First-principles data

formula & theory & remark & result \\
\hline
amorphous Si71Ca29 oxynitride with 44% N & r2SCAN with HSE06's shift & a learned potential made the glass & calculated Tauc bandgap E_g 4.99 eV; refractive index at 633 nm 1.779 \\
melt-quenched amorphous 66.7HfO2-25.3Nb2O5-8Ta2O5 (mol%) & r2SCAN with HSE06's shift & a learned potential made the glass & calculated Tauc bandgap E_g 4.46 eV; refractive index at 633 nm 2.111 \\
melt-quenched amorphous Ga28Ge14Te58 & r2SCAN with HSE06's shift & a learned potential made the glass; this method failed a lab check: Tauc gap, between like materials & calculated Tauc bandgap E_g 0.892 eV \\
amorphous Si84Ti16 oxide & r2SCAN with HSE06's shift & a learned potential made the glass & calculated Tauc bandgap E_g 5.44 eV; refractive index at 633 nm 1.555 \\
melt-quenched amorphous 64.8HfO2-11.7La2O3-23.5SiO2 (mol%) & r2SCAN with HSE06's shift & a learned potential made the glass & calculated Tauc bandgap E_g 5.73 eV; refractive index at 633 nm 1.979 \\
melt-quenched amorphous 34.3PbO-23.2SiO2-10.5La2O3-32TeO2 (mol%) & r2SCAN with HSE06's shift & a learned potential made the glass & calculated Tauc bandgap E_g 3.79 eV; refractive index at 633 nm 2.027 \\
melt-quenched amorphous As34Sb14Te52 & r2SCAN with HSE06's shift & a learned potential made the glass; this method failed a lab check: Tauc gap, between like materials & calculated Tauc bandgap E_g 0.693 eV \\
melt-quenched amorphous 66.7TiO2-22Nb2O5-11.3Ta2O5 (mol%) & r2SCAN with HSE06's shift & a learned potential made the glass & calculated Tauc bandgap E_g 3.99 eV; refractive index at 633 nm 2.313 \\
melt-quenched amorphous HfO0.8N0.8 & r2SCAN with HSE06's shift & a learned potential made the glass & calculated Tauc bandgap E_g 3.17 eV; refractive index at 633 nm 2.496 \\
amorphous Al69Ta31 oxide & r2SCAN with HSE06's shift & a learned potential made the glass & calculated Tauc bandgap E_g 4.96 eV; refractive index at 633 nm 1.861 \\
melt-quenched amorphous Ge20Sb19Se33Te28 & r2SCAN with HSE06's shift & a learned potential made the glass; this method failed a lab check: Tauc gap, between like materials & calculated Tauc bandgap E_g 0.986 eV \\
melt-quenched amorphous Sb40Se32S28 & r2SCAN with HSE06's shift & a learned potential made the glass; this method failed a lab check: Tauc gap, between like materials & calculated Tauc bandgap E_g 1.61 eV \\
amorphous Si72Ca17B11 oxynitride with 59% N & r2SCAN with HSE06's shift & a learned potential made the glass & calculated Tauc bandgap E_g 4.93 eV; refractive index at 633 nm 1.810 \\
melt-quenched amorphous 69SiO2-14.9B2O3-16.1SrO (mol%) & r2SCAN with HSE06's shift & a learned potential made the glass & calculated Tauc bandgap E_g 7.19 eV; refractive index at 633 nm 1.506 \\
melt-quenched amorphous 59SiO2-34ZrO2-7BaO (mol%) & r2SCAN with HSE06's shift & a learned potential made the glass & calculated Tauc bandgap E_g 5.79 eV; refractive index at 633 nm 1.726 \\
melt-quenched amorphous Ge36Si17Sb16Te31 & r2SCAN with HSE06's shift & a learned potential made the glass; this method failed a lab check: Tauc gap, between like materials & calculated Tauc bandgap E_g 0.556 eV \\
amorphous Si68Mg26P6 oxide & r2SCAN with HSE06's shift & a learned potential made the glass & calculated Tauc bandgap E_g 6.61 eV; refractive index at 633 nm 1.529 \\
melt-quenched amorphous 52SnO2-27ZnO-21GeO2 (mol%) & r2SCAN with HSE06's shift & a learned potential made the glass & calculated Tauc bandgap E_g 2.56 eV; refractive index at 633 nm 1.982 \\
melt-quenched amorphous 70.9Al2O3-29.1TiO2 (mol%) & r2SCAN with HSE06's shift & a learned potential made the glass & calculated Tauc bandgap E_g 4.39 eV; refractive index at 633 nm 1.815 \\
melt-quenched amorphous Si36Sn12Se52 & r2SCAN with HSE06's shift & a learned potential made the glass; this method failed a lab check: Tauc gap, between like materials & calculated Tauc bandgap E_g 1.50 eV \\
melt-quenched amorphous Hf0.6Mg0.4O1.244N0.237 & r2SCAN with HSE06's shift & a learned potential made the glass & calculated Tauc bandgap E_g 4.38 eV; refractive index at 633 nm 2.069 \\
melt-quenched amorphous 73.9In2O3-13.9WO3-12.2HfO2 (mol%) & r2SCAN with HSE06's shift & a learned potential made the glass & calculated Tauc bandgap E_g 2.86 eV; refractive index at 633 nm 2.109 \\
melt-quenched amorphous 76Al2O3-24B2O3 (mol%) & r2SCAN with HSE06's shift & a learned potential made the glass & calculated Tauc bandgap E_g 5.94 eV; refractive index at 633 nm 1.633 \\
melt-quenched amorphous 58.7Ta2O5-41.3ZrO2 (mol%) & r2SCAN with HSE06's shift & a learned potential made the glass & calculated Tauc bandgap E_g 4.67 eV; refractive index at 633 nm 2.160 \\